Computed values

[transition-state theory on r2SCAN+rVV10] amorphous HfO2 surface bearing 6.7 OH groups per nm², reaction C2H5* + H2O → C2H6O + H* at a full inhibitor layer of iodoethane (bound by EtI → C2H5* + I*; 1.7 per nm²), A = 1.19 nm², P = 10 Pa (remark: this method missed its lab check on layers' densities and losses; one patch of a glass that a learned potential made): Arrhenius activation energy of the reaction from the adsorbed state at 250 °C = 1.96 eV, log₁₀ of the Arrhenius prefactor for the surface reaction starting from the adsorbed state, in s⁻¹, at 250 °C = 12.5, log10 of the forward rate constant from the adsorbed state (s⁻¹) at 250 °C = -6.4, log10 of the backward rate constant (s⁻¹) at 250 °C = -5.6, log10 of the probability of reaction per gas-surface collision at 250 °C = -15.1